Computed values

Task: estimate the CCSD(T)//ωB97X-D3(BJ) result for dissociative electron ionisation of an isolated IrCl2Br2 molecule into IrClBr2⁺, atomic chlorine and 2 outgoing electrons (remark: not checked against measurements; a ground state's spin is unsure).
Answer: thermochemical threshold at 0 K 11.47 eV